First-principles data

When tetragonal AgAl₄ (101) [I4/mmm, no. 139] (8.5 Å film) is calculated with r2SCAN, the mean nearest-neighbour distance is 2.704 Å, the geometric slab thickness excluding atomic radii is 7.568 Å and the minimum distance between any two atoms is 2.688 Å. When Cl substituting for F (1-fold site) in CsSbF4 [C2] (1 in 16) is calculated with r2SCAN, the substitution energy E_sub is 2.04 eV. When a neutral vacant Zr site (site 2 of 3) in tetragonal Zr₅Ru [P4/mmm, no. 123] (24-atom cell) is calculated with PBEsol, the electronic density of states near the Fermi level (within about 0.4 eV) is 1.164 states/eV per atom. When tetragonal HfPd₂In (110) [P4/mmm, no. 123] (9.5 Å film) is calculated with HSE06 (remark: doubtful: it includes the strain energy of another functional's geometry), the γ_surf is 1.21 J/m².